Simulation summary

Formula; Space group; Case; Functional; Remark; Result
α-cristobalite SiO₂(101) with a single-silanol density of 4.9 nm⁻²; -; reaction O-H* + BCl3 + NH3 → O-BCl2* + NH3·HCl (first ligand exchange), 1.63 nm² cell; HSE06-D3(BJ)//r²SCAN+rVV10; not checked against measurements; "joint adsorption energy of both molecules before reaction, negative if bound -1.43 eV; reaction energy ΔEr before product desorption, referenced to the separated reactants -2.34 eV"
the gas-phase dissociative electron attachment e⁻ + PtF(acac) → Pt(acac)⁻ + F; -; acac: acetylacetonato; B2GP-PLYP-D3(BJ)//ωB97X-D3(BJ); not checked against measurements; 0 K thermochemical threshold energy 3.22 eV
amorphous In-Ga-Zn oxide (In:Ga:Zn = 4:1:1); -; "O atom (bonded to 2 In and 2 Zn; 2.76 Å from the defect) at interstitial H (charge -1; as H on metal; nearest metals In at 1.8 Å, In at 2.1 Å, Zn at 3.0 Å, In at 3.1 Å and In at 3.4 Å)"; r2SCAN meta-GGA; "such values missed their lab check; a learned potential made the glass; usually not the lowest form at this charge"; "nuclear quadrupole coupling constant C_Q of ¹⁷O 0.94 MHz; quadrupolar asymmetry 0.38"
amorphous InGaZnO4 with 6.9 OH per nm²; -; band of the antisymmetric C-H stretch of CH3 bonded to C (4 modes per cell) at the reacting site before the step O-SiH2(NEt2)* + H2O → O-SiH2(OH)* + HNEt2 (earlier: SiH2(NEt2)2 binds at O-H and loses NEt2 as HNEt2), 1.2 nm² cell; DFT (PBEsol); one small patch, and a learned potential made the glass; mean internuclear distance r of the bonds taking part in the stretch 1.103 Å
cubic yttrium oxide; Ia3̄; Ge_Y-Al_Y complex, charge -1, on the Y site with 6 O at 2.25 to 2.33 Å and the Y site with 6 O at 2.28 Å, atom: Ge with 3 O at 1.90 to 2.04 Å, part of the defect; r²SCAN ΔSCF; such values missed their lab check; "ΔEB(Ge 2p) relative to Ge_Y (q = +1) -1.99 eV; initial-state contribution to the Ge 2p core-level shift relative to substitutional Ge on the Y site in charge state +1 -1.86 eV; final-state contribution to the Ge 2p core-level shift relative to Ge on the Y site in charge state +1 -0.13 eV"
monoclinic HfO2(010) between TiN(001) electrodes with 7.5 more O per nm²; -; "added O atom (bonded to 5 Ti at 2.09 to 2.23 Å; 2.4 Å into the electrode from the electrode's outer plane) at interstitial O (2.4 Å into the electrode from the electrode's outer plane) in a stack"; r²SCAN ΔSCF; "atoms' shifts narrowly missed their lab check; one small model of the interface; includes a wider rearrangement of the stack"; O 1s BE (vs. EF, calibrated to one measured line) 530.87 eV
second transition state in the aqueous cleavage of the Sn-O bond of Sn(OH)3-OSn(OH)2CH3 (a cluster model of a tin-oxo resist) by HF with H3O⁺; -; "3 further explicit waters, etchant at 1 mol/L, its parts already together, a path on which the metal first binds the new group; at this point: Sn-O breaks"; B3LYP-D4/C-PCM; -; "length of the Sn–O bond to the leaving group 3.167 Å; magnitude of the unstable-mode frequency 101 cm⁻¹"
TiN(100) with 3 Cl substituted for each N at 5.6 per nm², from the bare surface; -; recoil ejection of TiCl3 from the surface, kick along the outward normal to the group TiCl3 as a whole, which has 2 Ti-Cl bonds to the surface and whose Ti lies 1.39 Å below the highest atom, 0.71 nm² cell at 0 K, one trajectory after a recoil of 0.7788 eV, the departing fragment being the kicked atoms with any ligands that hung on them, less any that have broken away; r²SCAN molecular dynamics; may be off, as the trajectory didn't conserve energy well; "rise of the departing fragment at 66.94 fs 0.51 Å; rise of the departing fragment at 210.09 fs 1.00 Å; rise of the departing fragment at 381.32 fs 1.50 Å; rise of the departing fragment at 541.31 fs 2.00 Å"
monoclinic gallium oxide; -; Mo_Ga, charge +2, spin 1/2, on the Ga site with 6 O at a mean 2.00 Å, about Cs symmetry, nucleus: Mo with 6 O at 1.90 to 2.09 Å, part of the defect and with the most spin; r²SCAN on HSE06 geometries; not checked against measurements; ⁹⁵Mo quadrupolar coupling constant CQ -3.85 MHz
C vacancy near the SiO₂/4H-SiC(112̄0) interface; -; 5.3 Å into the 4H-SiC from interface 1, at a site bonded to 4 Si; HSE06 hybrid DFT; "one site in one model; a metastable level; this method missed its lab check"; "trap energy ET − EV for the 0/-1 transition, with EV of 4H-SiC 2.82 eV; EC − ε(0/-1) of 4H-SiC 0.31 eV; trap energy ET − EV for the 0/-1 transition, with respect to the a-SiO₂ valence band 5.21 eV; (0/-1) charge transition level below the CBM of amorphous SiO₂ 2.26 eV; trap energy ET − EV for the -1/-2 transition, with EV of 4H-SiC 2.77 eV; EC − ε(-1/-2) of 4H-SiC 0.36 eV"
reaction of W(CH₃O)Cl₅ with CH₃OH to form W(CH₃O)₂Cl₄ and HCl in the gas phase; -; -; ωB97X-D3(BJ) (ωB97X-V for some structures); -; "entropy of activation at 298 K and 1 bar (singlet pathway, from separated reactants) -179.5 J/(mol K); zero-point energy correction to the activation enthalpy from separated reactants (singlet pathway) 0.1 kJ mol⁻¹"
the reaction CH2C(C)CH2* → CH2C(C)CH* + H* on Al/Ru-terminated RuAl(110); -; -; rev-vdW-DF2; this method missed its lab check; activation barrier relative to the adsorbed reactant 0.67 eV
Cl/Rh(111) (single adatom); -; -; RPBE; the same calculation in r2SCAN+rVV10 missed its lab check on barriers; lowest hopping diffusion barrier 0.120 eV
monoclinic HfO2; P21/c; C on O's site next to Mg on Hf's site, charge -1, spin 1/2, on the O site with 3 Hf at a mean 2.08 Å, about C1 symmetry, nucleus: Hf with 7 O at 2.03 to 2.23 Å, 3.08 Å from the atom with the most spin; PBEsol on HSE06 geometries; "this charge is never the stable one; the isotropic part lacks core polarization"; "isotropic component of the ¹⁷⁷Hf hyperfine tensor 36.4 MHz; ¹⁷⁷Hf anisotropic hyperfine parameter b (A∥ = a + 2b) 2.09 MHz"
first transition state in the aqueous oxidation of the In-As bond of In(OH)2(H2O)-AsH2 (a cluster model of InAs) by H2O2 with H3O⁺; -; "3 further explicit waters, etchant at 1 mol/L, its parts already together, multistep oxidation; at this point: As-O forms and O-O breaks"; B3LYP-D4/C-PCM; -; "length of the In–As bond to the leaving group 2.617 Å; magnitude of the unstable-mode frequency 514 cm⁻¹"
HCl(ads) → Cl(ads) + H(ads) on IrSi(011) (Si termination, axes b < a < c) with 10.2 P nm⁻² preadsorbed; -; 1.57 nm² cell; r²SCAN+rVV10//rev-vdW-DF2; "the same calculation in rev-vdW-DF2 missed its lab check on clean surfaces' barriers; the surface itself rearranges"; "activation barrier relative to the adsorbed reactant 0.61 eV; ETS relative to the gas-phase reactant 0.32 eV; change in transition-state energy from the clean surface, with both energies relative to the gas 0.64 eV"
reaction N2H4* → 2 NH2* on Ru(0001) precovered with 1.9 chd per nm²; -; 1.59 nm² cell, chd: 1,3-cyclohexadiene; harmonic transition-state theory on r²SCAN+rVV10//rev-vdW-DF2; "the same calculation in rev-vdW-DF2 missed its lab check on clean surfaces' barriers; any barrier to entering the layer is left out"; log10 of the unblocked reaction probability per gas-surface encounter at 300 °C (no blocking by the layer) 0.0
Mo(110)/a-SiO₂/Mo(110) MIM structure with 1.8 added oxygen atoms per nm²; -; "O atom (bonded to 2 Mo at 1.97 to 2.08 Å and 1 La at 2.21 Å; bonded to the added La; 1.3 Å outside the electrode's outer plane) at La on Mo's site (1.6 Å into the amorphous SiO2 from the electrode's outer plane) in a stack"; PBEsol ΔSCF on r²SCAN geometries; "atoms' shifts narrowly missed their lab check; one small model of the interface; the stack has a lower, rebuilt form; includes a wider rearrangement of the stack; atoms move off their sites; the oxide's binding energies are probably too high"; O 1s BE (vs. EF, calibrated to one measured line) 530.31 eV
p(2×2)-reconstructed clean Si(100) with buckled dimers; -; one impact of a neutral 50 eV Ar atom, incident at 55° from the normal, on a line that passes 1.52 Å from Si 0.7 Å below the top and 1.34 Å from Si 1.4 Å below the top, slab at 0 K, depths below the host's highest atom, negative above it; r²SCAN molecular dynamics; one trajectory, not a mean; "slab kinetic energy at 0.8 fs 0.00 eV; slab kinetic energy at 5 fs 0.00 eV; slab kinetic energy at 9.2 fs 0.00 eV; slab kinetic energy at 13.4 fs 0.00 eV; slab kinetic energy at 17.6 fs 0.01 eV; slab kinetic energy at 21.8 fs 0.01 eV"
Ti-substituted GaAs (F-43m, 3.12% Ti occupancy on the Ga site, 6.9×10²⁰ cm⁻³); -; periodic array of neutral dopants, at the undoped r2SCAN lattice, site symmetry -42m, no spin-orbit coupling; r2SCAN meta-GGA; "not checked against measurements; another form is close in energy, and other methods may prefer it"; "computed mean position of the lowest impurity band in the majority spin channel within the gap above E_VBM 0.52 eV; computed bottom of the lowest majority-spin impurity band in the gap, above the valence band edge 0.46 eV; computed maximum energy of the lowest majority-spin defect band in the gap above the valence band edge 0.54 eV; occupancy of the lowest majority-spin impurity band in the band gap 100 %; percentage of the lowest majority-spin impurity band in the gap residing on Ti 80 %; titanium-neighbour weight of the lowest majority-spin impurity band in the gap 3 %"
diamond (carbon); -; Cᵢ-Sn_C complex, charge -2, Cs symmetry, local vibrational mode: the 4th highest of 6 found about its light atoms, mostly of atoms other than the defect's C; r2SCAN meta-GGA; the defect has a further local mode, which wasn't calculated; "harmonic wavenumber 1452 cm⁻¹; harmonic frequency with one ¹²C atom 1.32 Å from the defect's C replaced by ¹³C 1426 cm⁻¹"
the reaction Zn(C2H5)2(g) + 1/3 [CuI]3(g) → Cu(s) + Zn(C2H5)I(g) + 1/2 C2H4(g) + 1/2 C2H6(g); -; -; ωB97M(2) with measured sublimation enthalpies; the same calculation in ωB97M-V missed its lab check; enthalpy of reaction at 298 K -0.66 eV
tetrakis(dimethylamido)hafnium(IV) on the bare (110) face of niobium; -; coverage 0.81 per nm², intact; rev-vdW-DF2; the same calculation in r2SCAN+rVV10 missed its lab check; adsorbate binding energy Eb (more negative = stronger binding) -2.71 eV
Si0.5Ge0.5(100)-(2×1), with one H on each dimer atom, then modified (added HCl: 4.9 per nm²); -; recoil ejection of H from the surface, kick along the outward normal to the H atom, which has 1 H-Ge bond to the surface and lies 1.98 Å below the highest atom, 1.22 nm² cell at 0 K, one trajectory after a recoil of 3.443 eV; r²SCAN molecular dynamics; -; E_kin,⊥ of the H atom at 41.34 fs 0.17 eV
(0001) face of beta-Si₃N₄ bearing 6.0 chlorine atoms and 6.0 NH groups per square nanometer; -; etch step (*N)2(*NH)SiCl + HF(g) + HF(g) → (*N)2SiClF + *NH2 + HF(g) (HF breaking the Si-N back bond (to *NH), with a second HF as the proton's relay), 1.50 nm² cell; r²SCAN+rVV10; the path runs on past a lower adduct; change in outward dipole moment per cell after the reaction step and removal of any gaseous product, relative to the surface before the step -0.11 e Å
the gas-phase silylation Mo(CH2CHCH2)4 + SiH4 → Mo(CH2CHCH2)3(SiH3) + CH3CHCH2; -; -; transition-state theory with Eckart tunneling on r²SCAN-D4//ωB97X-D3(BJ); "not checked against measurements; part of the path wasn't followed, so the barrier may be higher"; "log₁₀ of the second-order rate constant (cm³ molecule⁻¹ s⁻¹) in the infinite-pressure limit at 100 °C -26.9; log₁₀ of the second-order rate constant (cm³ molecule⁻¹ s⁻¹) in the infinite-pressure limit at 200 °C -23.9; log₁₀ of the second-order rate constant (cm³ molecule⁻¹ s⁻¹) in the infinite-pressure limit at 300 °C -21.9; log₁₀ of the second-order rate constant (cm³ molecule⁻¹ s⁻¹) in the infinite-pressure limit at 400 °C -20.5"
monoclinic CuAl; C2/m; V_Cu-Hᵢ complex, vacancy on the 4i Cu site whose nearest neighbor is Al at 2.49 Å, cell with β = 125°; LAK + defect scattering theory; not checked against measurements; direction-averaged residual resistivity per atomic percent in the dilute limit 6.77 μΩ cm per at.%
initially bare Mo(110), then modified (added Br: 7.2 per nm²); -; recoil ejection of MoBr from the surface, kick along the outward normal to the group MoBr as a whole with ligands that it shared with its neighbours, which has 10 Mo-Mo, 1 Mo-Br and 2 Br-Mo bonds to the surface and whose Mo lies 2.07 Å below the highest atom, 0.84 nm² cell at 0 K; r2SCAN meta-GGA; this method missed its lab check on differences between elements' cohesive energies; neutral MoBr removal energy at frozen geometry 8.11 eV
TiC; Fm-3m; La migration by the vacancy mechanism, on Ti's site, paired with a vacancy of Ti; r2SCAN meta-GGA; -; "Bader charge of La in the lowest-energy configuration 1.32 e; La magnetic moment in the lowest-energy configuration 0 μ_B; relaxation volume Ω_rel of the lowest-energy state 9.6 Å³; minimum La-C distance in the ground state 2.40 Å; minimum La-Ti distance in the ground state 2.99 Å"
zinc-blende indium phosphide; -; Nᵢ, neutral, 1 unpaired electron; r2SCAN meta-GGA; -; "d(N–P) to the closest P atom 1.62 Å; N–In interatomic distance (2 closest In neighbours) 2.17 Å"
hydroxyl-terminated α-Al₂O₃(0001) at a bridging OH coverage of 15.3 nm⁻²; -; "C atom (in a molecule with no bond to the surface; bonded to N and 3 C; one of 2 alike) of intact adsorbed SiH2(NHtBu)2, coverage 0.73 per nm²"; HSE06 ΔSCF on r²SCAN+rVV10 geometries; not checked against measurements; core-level C 1s binding-energy shift (relative to C bonded to N and 3 C in gaseous SiH2(NHtBu)2) -0.77 eV
2H-tungsten diselenide; P6₃/mmc; O_Se-O_Se complex, 2H polytype, at the measured lattice, charge 0, D3h symmetry, local vibrational mode: the 4th highest of 4, shared by the defect's O and O, 2-fold degenerate; r2SCAN meta-GGA; -; Δω_harm (¹⁶O → ¹⁸O at both defect O atoms) -25.9 cm⁻¹